Computed values

With rev-vdW-DF2, we obtain for In₂N₅Sc₂Y(100) surface (space group C2/m) (d_slab = 9.5 Å) a surface energy σ of 2.26 J m⁻². With vdW-DF, we obtain for CrNbS₂Se₂ (space group P2/m) (remark: doubtful: it includes the strain energy of another functional's geometry) a formation energy from the elements of -0.81 eV atom⁻¹.